NiAs-type barium oxide was studied in HSE06 (remark: doubtful: it includes the strain energy of another functional's geometry), where its ΔHf equals -2.6 eV/atom. When BaO (rock-salt, Fm-3m) is measured, the formation enthalpy is -133.4 kcal/mol (298 K).

MgCd2ZnO4 in R3m was studied in PBEsol, where its ΔHf equals -1.5 eV/atom.

Within TPSS, NaAsTe₂ in R3m is found to have a ΔHf of -0.4 eV/atom.

Within r²SCAN-L, magnesium cadmium tin sulfide (MgCdSnS₃) in P3m1 is found to have a ΔHf of -0.9 eV/atom.